Computed values

## hexagonal GaN (P63mc) in which Sn substitutes for 1.39% of the N (dopant concentration 6.1×10²⁰ cm⁻³), periodic array of neutral dopants, at the undoped r2SCAN lattice, no spin-orbit coupling
TASK on r²SCAN geometries results
remark: not checked against measurements; one dopant per cell can't show mixed charge states
no. of free carriers per dopant (host conduction or valence band): 0.00

## (010)-oriented β-Ga₂O₃ with a hydroxylated surface (terminal OH: 5.8 × 10¹⁴ cm⁻², bridging OH: 5.8 × 10¹⁴ cm⁻²), surface Ga atom (bonded to 4 O, and to O of the adsorbate; 1.9 Å below the adsorbate-free surface's top heavy atom) beside reacted atomic O (turned into HO2 (with OH from the slab, on Ga)), coverage 0.73 per nm²
r²SCAN on r²SCAN+rVV10 geometries results
remark: other products may be lower
net Bader charge of the gallium atom in the ground state: 1.94 e
net Bader charge of the core-ionized gallium atom, core-hole charge included: 2.32 e